Relaxed structures from a DFT study of these cases:
- (cyclopentadienyl)tris(dimethylamido)zirconium adsorbed on a full inhibitor layer of aniline (bound by aniline + OH* → C6H6N* + H2O; 4.2 per nm²) on amorphous HfO2 with 6.7 OH per nm²
- the reaction O-H* + ZrCp(NMe2)3 → O-Zr(C5H5)(NMe2)2* + HNMe2 (ZrCp(NMe2)3 = (cyclopentadienyl)tris(dimethylamido)zirconium) at a full inhibitor layer of aniline (bound by aniline + OH* → C6H6N* + H2O; 4.2 per nm²) on amorphous HfO2 with 6.7 OH per nm²
- the reaction [C6H5N]H* + ZrCp(NMe2)3 → [C6H5N]Zr(C5H5)(NMe2)2* + HNMe2 (ZrCp(NMe2)3 = (cyclopentadienyl)tris(dimethylamido)zirconium) at a full inhibitor layer of aniline (bound by aniline + OH* → C6H6N* + H2O; 4.2 per nm²) on amorphous HfO2 with 6.7 OH per nm²
- (cyclopentadienyl)tris(dimethylamido)zirconium adsorbed on a full inhibitor layer of aniline (bound by aniline + OH* → C6H6N* + H2O; 4.2 per nm²), less one molecule per cell, on amorphous HfO2 with 6.7 OH per nm²
- the reaction [C6H5N]H* + ZrCp(NMe2)3 → [C6H5N]Zr(C5H5)(NMe2)2* + HNMe2 (ZrCp(NMe2)3 = (cyclopentadienyl)tris(dimethylamido)zirconium) at a full inhibitor layer of aniline (bound by aniline + OH* → C6H6N* + H2O; 4.2 per nm²), less one molecule per cell, on amorphous HfO2 with 6.7 OH per nm²
- the reaction O-H* + ZrCp(NMe2)3 → O-Zr(C5H5)(NMe2)2* + HNMe2 (ZrCp(NMe2)3 = (cyclopentadienyl)tris(dimethylamido)zirconium) at a full inhibitor layer of aniline (bound by aniline + OH* → C6H6N* + H2O; 4.2 per nm²), less one molecule per cell, on amorphous HfO2 with 6.7 OH per nm²

They can include metastable forms and reference structures, such as a clean host or a free molecule. Learned potentials proposed many of the starting structures, and made any amorphous part.

A slab (C33H50Hf28N6O59Zr), relaxed in r2SCAN+rVV10 with the first 49 atoms held:
177
Lattice="11.0452 0 0 -0.3012 10.8186 0 0 0 35" pbc="T T F"
H 3.936 6.808 6
O 4.147 7.473 6.655
H 0.503 1.544 7.021
H 2.618 3.776 7.005
O 1.034 0.885 7.479
O 1.971 3.436 7.627
H 6.892 8.544 7.691
O 1.544 9.102 7.869
O 9.528 8.735 8.066
Hf 3.057 7.979 8.209
H 4.377 10.627 8.22
O 2.018 6.307 8.3
O 4.565 9.685 8.311
O 6.901 8.257 8.61
Hf -0.088 9.996 8.559
O 10.165 4.413 8.75
Hf 2.333 1.742 8.914
O 4.261 1.958 8.916
Hf 1.026 4.792 8.981
H 6.879 6.044 8.958
O 9.872 0.572 9.287
O 6.962 5.309 9.578
O 7.571 2.533 9.751
Hf 8.725 8.243 9.782
O 1.72 0.124 9.932
Hf 5.617 9.168 10.042
O 1.548 3.061 10.13
Hf 8.717 4.309 10.109
O 3.958 7.954 10.117
Hf 5.618 2.347 10.356
O 9.403 6.454 10.389
O 10.53 9.066 10.431
O 5.564 0.263 10.567
Hf 8.797 1.012 10.78
O 7.66 9.826 10.836
O 0.983 5.385 10.872
O 5.046 4.194 10.951
O 6.887 7.56 10.973
O 9.74 2.813 11.216
Hf 6.206 5.764 11.69
O 1.466 8.172 11.661
Hf 0.733 10.249 11.7
Hf -0.152 6.857 11.828
Hf 0.517 3.438 11.92
O 7.726 4.499 11.956
O 4.279 2.079 12.061
O 6.846 1.814 12.203
Hf 3.387 7.977 12.179
O 5.192 9.052 12.168
O 9.975 0.182 12.247
O 1.011 1.505 12.375
O 4.144 6.127 12.374
Hf 5.171 0.309 12.65
O 10.294 5.037 12.609
O 2.785 10.18 12.559
Hf 4.034 3.946 12.767
O 9.387 8.105 12.766
Hf 7.36 8.696 12.768
O 2.063 4.104 13.207
O 6.724 6.891 13.468
O 6.656 10.463 13.538
Hf 7.44 3.168 13.594
O 5.791 4.374 13.555
O 0.423 9.896 13.736
O 0.373 6.902 13.919
Hf 10.716 1.04 13.982
O -0.081 3.119 14.217
O 8.799 1.716 14.285
O 2.989 8.131 14.272
O 4.377 0.242 14.526
Hf 10.312 5.146 14.583
O 3.847 3.053 14.745
Hf 10.08 8.592 14.731
Hf 2.245 10.126 14.745
O 8.35 4.636 14.827
O 7.944 8.763 14.826
O 6.426 1.988 14.977
O 1.539 1.181 15.091
Hf 1.85 3.205 15.092
Hf 7.861 0.141 15.201
H 5.579 4.838 15.254
Hf 7.412 6.521 15.355
O 9.594 10.538 15.382
Hf 1.879 6.976 15.488
O 9.463 6.783 15.566
O 0.989 5.018 15.699
O 0.921 8.638 15.935
Hf 4.768 1.66 15.965
O 5.815 5.314 16.081
O 6.426 0.172 16.672
H 7.65 3.089 16.731
O 3.209 6.35 16.768
N 3.171 10.684 16.795
H 3.978 10.067 16.909
O 2.799 3.134 16.99
N 6.964 7.514 17.121
H 0.945 0.52 17.374
H 9.577 8.092 17.4
H 6.06 7.222 17.481
H 6.247 10.499 17.507
Hf 4.19 4.902 17.725
N 5.242 2.765 17.846
H 2.302 2.866 17.778
C 7.687 2.893 17.794
H 9.825 2.99 17.9
C 7.529 8.411 17.991
C 8.909 8.664 18.033
C 2.943 0.144 18.071
C 1.61 0.536 18.23
H 4.551 2.433 18.525
C 6.494 2.72 18.504
C 8.903 2.85 18.461
H 6.633 5.324 18.544
N 5.735 5.66 18.883
H 5.664 8.869 18.944
C 6.725 9.095 18.928
H 0.505 5.539 19.003
C 9.446 9.522 18.98
H 10.516 9.675 18.985
H 4.507 10.649 19.104
C 3.769 0.125 19.205
H 1.948 7.304 19.231
O 3.069 4.808 19.302
H 9.92 4.987 19.347
C 1.134 0.913 19.481
H 0.097 1.206 19.577
C 8.958 2.666 19.838
C 10.798 5.462 19.8
C 6.555 2.533 19.887
H 0.747 8.406 19.906
C 7.274 9.931 19.888
C 8.646 10.154 19.922
H 4.022 7.304 19.986
H 2.469 8.78 20.046
C 5.902 6.293 20.091
H 10.501 6.482 20.091
C 1.736 7.965 20.081
H 5.629 2.437 20.446
H 9.911 2.703 20.352
H 7.889 5.552 20.442
C 3.275 0.467 20.455
C 7.773 2.516 20.546
C 1.953 0.873 20.601
C 4.896 7.127 20.598
H 6.625 10.4 20.619
H 9.081 10.801 20.672
C 7.093 6.178 20.829
N 0.258 4.687 20.929
Zr 2.267 5.262 21.097
H 3.928 0.401 21.318
N 1.79 7.254 21.346
H 1.563 1.14 21.574
H 7.796 2.394 21.623
H 9.337 4.482 21.677
H 3.801 2.623 21.834
C 5.067 7.815 21.79
C 10.345 4.754 22.013
C 7.255 6.866 22.02
H 4.269 8.46 22.142
H 5.163 4.886 22.332
H 0.423 8.549 22.294
C 3.451 3.461 22.414
H 10.273 5.773 22.433
C 1.43 8.126 22.435
C 6.243 7.687 22.518
H 2.117 8.985 22.522
H 8.187 6.766 22.565
C 4.164 4.652 22.67
H 10.613 4.077 22.824
H 1.382 2.847 22.968
C 2.17 3.581 23.005
C 3.324 5.505 23.425
H 1.438 7.591 23.385
H 6.379 8.223 23.449
C 2.099 4.84 23.642
H 3.582 6.497 23.759
H 1.244 5.235 24.169

A slab (C35H57Hf28N7O59Zr), relaxed in r2SCAN+rVV10 with the first 49 atoms held:
187
Lattice="11.0452 0 0 -0.3012 10.8186 0 0 0 35" pbc="T T F"
H 3.936 6.808 6
O 4.147 7.473 6.655
H 0.503 1.544 7.021
H 2.618 3.776 7.005
O 1.034 0.885 7.479
O 1.971 3.436 7.627
H 6.892 8.544 7.691
O 1.544 9.102 7.869
O 9.528 8.735 8.066
Hf 3.057 7.979 8.209
H 4.377 10.627 8.22
O 2.018 6.307 8.3
O 4.565 9.685 8.311
O 6.901 8.257 8.61
Hf -0.088 9.996 8.559
O 10.165 4.413 8.75
Hf 2.333 1.742 8.914
O 4.261 1.958 8.916
Hf 1.026 4.792 8.981
H 6.879 6.044 8.958
O 9.872 0.572 9.287
O 6.962 5.309 9.578
O 7.571 2.533 9.751
Hf 8.725 8.243 9.782
O 1.72 0.124 9.932
Hf 5.617 9.168 10.042
O 1.548 3.061 10.13
Hf 8.717 4.309 10.109
O 3.958 7.954 10.117
Hf 5.618 2.347 10.356
O 9.403 6.454 10.389
O 10.53 9.066 10.431
O 5.564 0.263 10.567
Hf 8.797 1.012 10.78
O 7.66 9.826 10.836
O 0.983 5.385 10.872
O 5.046 4.194 10.951
O 6.887 7.56 10.973
O 9.74 2.813 11.216
Hf 6.206 5.764 11.69
O 1.466 8.172 11.661
Hf 0.733 10.249 11.7
Hf -0.152 6.857 11.828
Hf 0.517 3.438 11.92
O 7.726 4.499 11.956
O 4.279 2.079 12.061
O 6.846 1.814 12.203
Hf 3.387 7.977 12.179
O 5.192 9.052 12.168
O 9.971 0.193 12.266
O 1.005 1.506 12.37
O 4.176 6.126 12.363
Hf 5.158 0.299 12.644
O 10.286 5.037 12.604
O 2.78 10.195 12.552
Hf 4.04 3.941 12.818
O 9.4 8.103 12.781
Hf 7.378 8.706 12.751
O 2.062 4.084 13.177
O 6.732 6.894 13.475
O 6.698 10.47 13.495
Hf 7.469 3.16 13.571
O 5.795 4.337 13.622
O 0.433 9.909 13.734
O 0.374 6.881 13.921
Hf 10.783 1.077 14.008
O -0.045 3.165 14.246
O 2.982 8.101 14.222
O 8.851 1.755 14.303
O 4.453 0.018 14.555
Hf 10.231 5.156 14.593
O 3.831 2.78 14.736
Hf 10.128 8.604 14.738
O 8.277 4.686 14.844
O 7.947 8.767 14.836
Hf 2.224 10.091 14.771
O 6.476 1.912 14.922
O 1.573 1.218 15.112
Hf 1.878 3.379 15.136
Hf 7.899 0.151 15.163
H 5.638 4.852 15.193
O 3.165 5.147 15.384
Hf 7.407 6.629 15.351
Hf 1.931 6.826 15.37
O 9.62 10.535 15.393
O 9.424 6.83 15.599
Hf 4.832 1.509 15.875
O 0.728 5.083 15.858
O 0.958 8.599 15.88
O 5.809 5.317 16.065
O 6.498 0.162 16.674
H 7.54 3.282 16.693
N 3.136 10.688 16.839
O 3.29 6.957 17.02
N 6.604 7.613 17.037
H 3.93 10.061 16.991
O 2.53 3.439 17.201
Hf 4.104 4.921 17.228
H 5.603 7.503 17.158
H 0.861 0.487 17.265
H 9.177 8.085 17.47
H 6.266 10.448 17.489
N 5.086 2.832 17.696
C 7.538 2.961 17.726
H 2.304 2.757 17.847
H 3.209 7.519 17.796
H 9.664 3.059 17.903
H 10.711 6.817 17.936
C 7.126 8.418 18.007
C 2.813 0.084 18.081
C 8.51 8.61 18.139
C 1.449 0.399 18.17
H 1.387 8.426 18.298
H 4.379 2.55 18.376
C 6.327 2.696 18.371
C 8.732 2.857 18.425
H 1.81 6.068 18.566
H 6.492 4.961 18.672
H 10.584 5.371 18.946
C -0.149 6.41 18.935
H 5.235 8.875 18.904
C 6.301 9.072 18.942
C 9.033 9.351 19.181
H 4.31 10.623 19.224
H 0.165 3.574 19.277
N 3.865 5.391 19.271
N 1.269 6.538 19.286
C 1.644 7.952 19.253
H 10.109 9.415 19.275
C 3.242 10.795 19.277
C 0.841 0.501 19.413
H 10.829 0.732 19.451
C 6.309 5.64 19.494
H 2.711 8.062 19.461
H 10.29 6.966 19.646
C 6.345 2.337 19.719
H 1.835 3.727 19.716
C 8.738 2.515 19.772
C 4.985 6.002 19.829
H 8.386 5.698 19.957
C 6.834 9.832 19.972
H 1.128 8.477 20.052
C 8.209 9.976 20.109
H 5.407 2.143 20.225
C 0.82 3.572 20.161
C 7.401 6.052 20.238
H 9.663 2.436 20.321
C 7.536 2.267 20.417
C 2.916 0.042 20.513
C 1.551 0.289 20.591
H 0.847 2.56 20.572
H 6.167 10.291 20.693
C 4.875 6.968 20.863
H 8.628 10.55 20.926
H 3.581 2.365 21.127
H 3.906 7.42 21.074
N 0.541 4.561 21.153
Zr 2.447 5.342 21.191
C 7.238 6.869 21.355
H 3.197 10.72 21.418
H 7.525 2.011 21.471
H 1.054 0.339 21.553
H 5.497 4.212 21.599
H -0.111 6.931 21.578
C 5.967 7.347 21.635
H 9.55 4.42 21.713
C 3.563 3.138 21.88
H 8.091 7.167 21.953
C 4.566 4.101 22.133
C 10.562 4.244 22.106
H 0.372 8.562 22.092
N 1.879 7.077 22.258
C 0.487 7.483 22.299
H 10.598 3.186 22.428
H 5.822 8.051 22.449
C 2.513 3.346 22.806
H 1.608 2.763 22.878
H 10.68 4.865 22.997
C 4.12 4.918 23.186
H 2.43 8.878 23.204
H 0.047 7.314 23.297
H 3.661 7.611 23.254
C 2.589 7.791 23.297
C 2.849 4.456 23.602
H 4.666 5.745 23.607
H 2.242 7.51 24.307
H 2.24 4.887 24.384

A slab (C33H50Hf28N6O59Zr), relaxed in r2SCAN+rVV10 with the first 49 atoms held:
177
Lattice="11.0452 0 0 -0.3012 10.8186 0 0 0 35" pbc="T T F"
H 3.936 6.808 6
O 4.147 7.473 6.655
H 0.503 1.544 7.021
H 2.618 3.776 7.005
O 1.034 0.885 7.479
O 1.971 3.436 7.627
H 6.892 8.544 7.691
O 1.544 9.102 7.869
O 9.528 8.735 8.066
Hf 3.057 7.979 8.209
H 4.377 10.627 8.22
O 2.018 6.307 8.3
O 4.565 9.685 8.311
O 6.901 8.257 8.61
Hf -0.088 9.996 8.559
O 10.165 4.413 8.75
Hf 2.333 1.742 8.914
O 4.261 1.958 8.916
Hf 1.026 4.792 8.981
H 6.879 6.044 8.958
O 9.872 0.572 9.287
O 6.962 5.309 9.578
O 7.571 2.533 9.751
Hf 8.725 8.243 9.782
O 1.72 0.124 9.932
Hf 5.617 9.168 10.042
O 1.548 3.061 10.13
Hf 8.717 4.309 10.109
O 3.958 7.954 10.117
Hf 5.618 2.347 10.356
O 9.403 6.454 10.389
O 10.53 9.066 10.431
O 5.564 0.263 10.567
Hf 8.797 1.012 10.78
O 7.66 9.826 10.836
O 0.983 5.385 10.872
O 5.046 4.194 10.951
O 6.887 7.56 10.973
O 9.74 2.813 11.216
Hf 6.206 5.764 11.69
O 1.466 8.172 11.661
Hf 0.733 10.249 11.7
Hf -0.152 6.857 11.828
Hf 0.517 3.438 11.92
O 7.726 4.499 11.956
O 4.279 2.079 12.061
O 6.846 1.814 12.203
Hf 3.387 7.977 12.179
O 5.192 9.052 12.168
O 9.966 0.193 12.268
O 0.998 1.502 12.369
O 4.183 6.125 12.356
O 2.783 10.2 12.535
Hf 5.153 0.297 12.636
O 10.288 5.034 12.602
Hf 4.04 3.956 12.824
O 9.395 8.1 12.79
Hf 7.377 8.695 12.756
O 2.066 4.037 13.162
O 6.742 6.88 13.483
O 6.7 10.464 13.494
Hf 7.488 3.146 13.573
O 5.809 4.31 13.616
O 0.426 9.914 13.729
O 0.375 6.882 13.908
Hf 10.792 1.075 14.012
O 2.993 8.129 14.212
O 8.861 1.745 14.301
O -0.045 3.166 14.258
O 4.456 0.036 14.544
Hf 10.25 5.153 14.588
Hf 10.138 8.602 14.749
O 3.856 2.797 14.821
O 8.3 4.686 14.836
Hf 2.227 10.095 14.761
O 7.934 8.752 14.859
O 6.509 1.908 14.973
O 1.579 1.221 15.11
Hf 1.893 3.381 15.141
H 5.726 4.816 15.056
Hf 7.903 0.14 15.158
O 3.229 5.237 15.185
Hf 1.933 6.837 15.343
Hf 7.446 6.62 15.363
O 9.618 10.527 15.407
O 9.454 6.829 15.624
O 0.771 5.096 15.83
Hf 4.853 1.475 15.907
O 0.951 8.609 15.855
O 5.862 5.263 15.962
O 6.517 0.091 16.687
N 3.139 10.605 16.81
H 3.943 9.983 16.927
H 7.532 2.948 16.977
Hf 4.149 4.944 17.046
O 3.259 6.939 17.002
O 2.531 3.61 17.15
H 5.621 7.511 17.096
N 6.637 7.466 17.131
H 0.486 10.713 17.239
H 6.286 10.364 17.491
N 4.966 2.815 17.705
H 1.886 4.013 17.827
H 10.325 4.554 17.918
H 3.176 7.383 17.85
C 7.386 2.703 18.024
H 9.166 7.619 17.978
C 1.083 10.739 18.141
C 2.479 10.697 18.056
H 0.488 2.484 18.237
C 7.1 8.204 18.185
H 4.136 2.63 18.268
H 9.463 2.477 18.417
C 6.09 2.629 18.539
C 8.459 8.21 18.552
C 8.473 2.46 18.848
H 10.771 6.005 18.805
H 1.625 6.858 18.811
H 5.149 8.889 18.769
C 10.702 4.924 18.881
C 6.213 8.951 18.987
N 3.995 5.433 19.111
C 0.799 2.874 19.218
N 0.945 4.315 19.197
H 6.669 4.906 19.241
C 3.216 10.759 19.249
H 4.298 10.781 19.199
H 0.423 8.005 19.321
H 10.724 0.06 19.41
C 0.459 10.814 19.377
H 1.747 2.389 19.451
H 9.95 4.681 19.641
C 1.389 7.58 19.605
H 2.128 8.393 19.564
C 8.871 8.893 19.682
C 5.927 2.364 19.902
H 0.055 2.543 19.949
C 6.299 5.57 20.011
C 4.946 5.976 19.98
H 9.908 8.836 19.978
C 6.65 9.656 20.097
C 8.305 2.207 20.204
H 4.924 2.338 20.308
Zr 2.37 5.182 20.521
C 7.988 9.635 20.459
C 2.581 10.792 20.484
C 1.494 0.003 20.557
C 7.021 2.175 20.73
H 5.932 10.202 20.698
H 9.163 2.028 20.842
N 1.349 6.904 20.889
H 3.603 7.424 20.879
H 8.187 5.651 20.996
C 7.156 5.99 21.011
C 4.571 6.938 20.95
H 8.333 10.165 21.338
H 3.251 2.272 21.368
H 3.179 10.799 21.39
H 0.994 0.047 21.517
H 6.866 1.994 21.788
H 0.02 8.26 21.799
C 2.901 3.141 21.9
H 0.702 2.792 21.95
C 6.72 6.835 22.033
C 5.426 7.322 21.978
C 0.986 7.77 21.979
H 1.727 8.57 22.127
C 1.546 3.409 22.214
H 4.764 4.294 22.331
C 3.691 4.191 22.424
H 5.082 8.044 22.712
H 7.398 7.148 22.816
C 1.498 4.623 22.921
H 0.911 7.204 22.905
C 2.817 5.115 23.043
H 0.599 5.103 23.275
H 3.114 6.041 23.511

A slab (C35H57Hf28N7O59Zr), relaxed in r2SCAN+rVV10 with the first 49 atoms held:
187
Lattice="11.0452 0 0 -0.3012 10.8186 0 0 0 35" pbc="T T F"
H 3.936 6.808 6
O 4.147 7.473 6.655
H 0.503 1.544 7.021
H 2.618 3.776 7.005
O 1.034 0.885 7.479
O 1.971 3.436 7.627
H 6.892 8.544 7.691
O 1.544 9.102 7.869
O 9.528 8.735 8.066
Hf 3.057 7.979 8.209
H 4.377 10.627 8.22
O 2.018 6.307 8.3
O 4.565 9.685 8.311
O 6.901 8.257 8.61
Hf -0.088 9.996 8.559
O 10.165 4.413 8.75
Hf 2.333 1.742 8.914
O 4.261 1.958 8.916
Hf 1.026 4.792 8.981
H 6.879 6.044 8.958
O 9.872 0.572 9.287
O 6.962 5.309 9.578
O 7.571 2.533 9.751
Hf 8.725 8.243 9.782
O 1.72 0.124 9.932
Hf 5.617 9.168 10.042
O 1.548 3.061 10.13
Hf 8.717 4.309 10.109
O 3.958 7.954 10.117
Hf 5.618 2.347 10.356
O 9.403 6.454 10.389
O 10.53 9.066 10.431
O 5.564 0.263 10.567
Hf 8.797 1.012 10.78
O 7.66 9.826 10.836
O 0.983 5.385 10.872
O 5.046 4.194 10.951
O 6.887 7.56 10.973
O 9.74 2.813 11.216
Hf 6.206 5.764 11.69
O 1.466 8.172 11.661
Hf 0.733 10.249 11.7
Hf -0.152 6.857 11.828
Hf 0.517 3.438 11.92
O 7.726 4.499 11.956
O 4.279 2.079 12.061
O 6.846 1.814 12.203
Hf 3.387 7.977 12.179
O 5.192 9.052 12.168
O 9.974 0.192 12.262
O 1.009 1.498 12.363
O 4.177 6.128 12.355
Hf 5.157 0.296 12.641
O 10.277 5.032 12.589
O 2.786 10.194 12.56
Hf 4.043 3.951 12.82
O 9.399 8.111 12.799
Hf 7.375 8.688 12.761
O 2.065 4.055 13.151
O 6.745 6.885 13.475
O 6.703 10.462 13.501
Hf 7.471 3.163 13.567
O 5.802 4.336 13.619
O 0.436 9.915 13.728
O 0.385 6.863 13.9
Hf 10.789 1.078 13.997
O -0.036 3.159 14.222
O 3 8.11 14.238
O 8.858 1.76 14.291
O 4.47 0.022 14.565
Hf 10.24 5.143 14.573
O 3.854 2.778 14.75
O 8.286 4.696 14.846
Hf 10.143 8.615 14.754
Hf 2.23 10.078 14.76
O 7.921 8.745 14.89
O 6.505 1.914 14.968
O 1.583 1.222 15.109
Hf 1.894 3.386 15.117
H 5.607 5.004 15.091
Hf 7.905 0.157 15.161
O 3.184 5.187 15.242
Hf 1.912 6.8 15.343
Hf 7.474 6.634 15.381
O 9.615 10.538 15.385
O 9.489 6.823 15.582
O 0.732 5.047 15.843
Hf 4.847 1.509 15.883
O 0.953 8.62 15.853
O 5.783 5.436 15.982
O 6.551 0.132 16.72
H 7.484 3.601 16.743
N 3.161 10.637 16.854
H 3.95 10.002 16.995
H 1.026 0.791 17.237
O 2.557 3.462 17.181
Hf 4.145 4.949 17.171
O 2.91 6.78 17.167
N 7.049 7.319 17.334
H 6.375 10.413 17.521
H 9.659 7.818 17.608
N 5.108 2.832 17.692
H 6.12 7.082 17.67
H 2.293 2.796 17.827
C 7.513 3.264 17.769
H 2.965 7.389 17.905
H 9.614 3.607 17.962
C 2.856 0.057 18.087
C 1.57 0.621 18.159
C 7.625 8.238 18.173
C 9.018 8.431 18.23
H 4.4 2.543 18.367
C 6.334 2.839 18.392
C 8.712 3.27 18.467
H 0.882 4.647 18.634
H 0.83 6.962 18.716
N 4.579 5.576 18.967
H 5.768 8.823 19.069
C 6.837 9.01 19.053
C 9.576 9.323 19.131
H 10.653 9.437 19.146
H 4.229 10.211 19.275
C 3.22 10.613 19.3
C 0.98 0.893 19.386
H -0.03 1.288 19.398
C 6.395 2.426 19.727
C 0.981 4.598 19.723
H 2.668 5.74 19.728
C 8.761 2.868 19.799
H 7.027 5.185 19.815
C 1.016 6.983 19.794
H 1.489 3.67 19.99
C 5.151 6.222 20.002
H 1.581 7.886 20.033
C 7.406 9.892 19.957
C 8.784 10.065 20.004
H 5.488 2.082 20.216
H -0.014 4.61 20.168
N 1.745 5.764 20.219
H 9.697 2.866 20.341
H 0.05 7.023 20.3
C 7.593 2.45 20.424
C 6.491 5.927 20.393
H 3.537 7.609 20.449
C 2.92 0.064 20.52
C 1.636 0.601 20.578
H 6.762 10.446 20.631
H 9.229 10.762 20.703
C 4.509 7.241 20.768
H 4.467 4.05 21.074
C 7.116 6.588 21.43
H 3.173 10.687 21.432
H 1.148 0.771 21.532
H 7.614 2.132 21.462
H 8.152 6.348 21.654
H 2.376 2.552 21.825
C 5.16 7.909 21.803
H 0.117 3.31 22.144
C 4.032 4.017 22.063
C 6.458 7.583 22.163
H 0.989 7.833 22.272
H 4.645 8.717 22.313
H 9.584 4.073 22.364
C 2.916 3.238 22.459
Zr 2.136 5.607 22.544
H 2.241 9.05 22.534
C 10.575 3.937 22.818
H 6.968 8.121 22.954
C 1.656 8.27 23.036
N 0.175 5.215 23.057
C 4.455 4.77 23.18
H 5.262 5.489 23.178
H 9.417 6.17 23.609
N 2.496 7.26 23.649
H 10.43 3.38 23.758
C 2.643 3.515 23.818
H 0.986 8.752 23.762
C 10.424 5.975 24.005
H -0.157 6.929 24.242
C 3.593 4.466 24.26
H 1.845 3.09 24.409
H 3.844 8.703 24.373
C 3.318 7.798 24.701
H 10.297 5.42 24.946
H 4.069 7.073 25.01
H 3.639 4.887 25.253
H 2.713 8.072 25.577
